initially clean Cu(100) after adsorption of 3.9 I atoms per nm², periodic surface cell, 1.01 nm² in area; r²SCAN+rVV10 (remark: from a provisional projection); mean I-Cu ICOHP for added I bonded to 4 Cu: -0.97 eV; mean BO(I–Cu) by ICOBI, added I bonded to 4 Cu: 0.16